First-principles data

PET-OMat-S (machine-learned potential) gives CsCl-type IrAl ((001) biaxial strain, ε = -0.5%) a strain energy per atom of 0.618 meV atom⁻¹ and an average in-plane stress (tensile positive) of -1.397 GPa.

PET-OMat-S+D3(BJ) (machine-learned potential) gives rock-salt BaS [Fm-3m] ((111) biaxial strain, ε = +1.5%) a strain energy per atom of 3.034 meV atom⁻¹ and an average in-plane stress (tensile positive) of 0.980 GPa.

PET-OMat-S (machine-learned potential) predicts that layered LiRhO2 [R-3m] (uniaxial strain ε = +1.6% along [11-20]) has a strain energy per atom of 1.296 meV atom⁻¹ and a tension-positive uniaxial stress of 2.755 GPa.

DFT (PBEsol) predicts that rhombohedral NaN3 ((0001) biaxial strain, ε = -0.8%) has a strain energy per atom of 0.387 meV atom⁻¹ and an average in-plane stress (tensile positive) of -0.312 GPa.

PET-MAD-S 1.6+D3(BJ) (machine-learned potential) gives GaAl2BN4 [I-42m] ((100) biaxial strain, ε = +1.6%) a strain energy per atom of 5.520 meV atom⁻¹ and an average in-plane stress (tensile positive) of 5.730 GPa.

GFN1-xTB (tight binding) predicts that wurtzite InN ((0001) biaxial strain, ε = +3.6%) has a strain energy per atom of 17.77 meV atom⁻¹ and an average in-plane stress (tensile positive) of 4.370 GPa.

revTPSS predicts that BN [F-43m] ((001) biaxial strain, ε = -3%) has a strain energy per atom of 31.65 meV atom⁻¹ and an average in-plane stress (tensile positive) of -29.35 GPa.

EAM (force field) gives B2 MgAg [Pm-3m] ((001) biaxial strain, ε = +1.5%) a strain energy per atom of -0.158 meV atom⁻¹ and an average in-plane stress (tensile positive) of -0.046 GPa.

PBEsol+D3 predicts that 3R-CuAlO2 (+1% biaxial strain parallel to (0001), zero out-of-plane strain) has a strain energy per atom of 2.461 meV atom⁻¹ and an average in-plane stress (tensile positive) of 3.817 GPa.

Tersoff (force field) gives zinc-blende GaAs [F-43m] (uniaxial strain ε = -1.5% along [110]) a strain energy per atom of 1.634 meV atom⁻¹ and a tension-positive uniaxial stress of -1.554 GPa.

r2SCAN+rVV10 gives ordered ZnS0.5Se0.5 [P-4m2] ((001) biaxial strain, ε = -3%) a strain energy per atom of 11.75 meV atom⁻¹ and an average in-plane stress (tensile positive) of -2.992 GPa.

GFN1-xTB (tight binding) predicts that SiC [P3m1] (+2% uniaxial strain along [1-100], other dimensions held) has a strain energy per atom of 5.479 meV atom⁻¹ and a tension-positive uniaxial stress of 7.502 GPa.